First-principles data

crystal	space group	theory	result	measured
TaW7	#123	r²SCAN	theoretical density 18.84 g/cm3; decomposition energy (negative if stable) 2 meV per atom; density of states at the Fermi level 0.31 per eV per atom	-
La5Bi3	#193	r²SCAN+rVV10	heat of formation -1.01 eV atom⁻¹	-
AgAsS(1 0 0) slab	#62	r²SCAN+rVV10	surface energy per unit area 0.43 J m⁻²	-
Ta2Ni3Ga(10-12) slab	#194	r²SCAN	surface energy per unit area 2.56 J m⁻²	-
Tl3PO4 (thallium(I) orthophosphate)	#173	r²SCAN+rVV10	theoretical density 7.91 g/cm3; decomposition energy (negative if stable) -184 meV per atom; cohesive energy 4.45 eV atom⁻¹	-
Li4Ba3Sn8	#12	r²SCAN	net spin moment 0.00 μ_B/atom	-
rock-salt potassium bromide	-	r²SCAN+rVV10	G 9 GPa; Young's modulus (Y) 24 GPa	shear modulus = 7.2 GPa (rocksalt), Young's modulus = 26.9 GPa (cubic, single crystal)
MgV3O8	#14	r²SCAN+U	incompressibility 104 GPa	-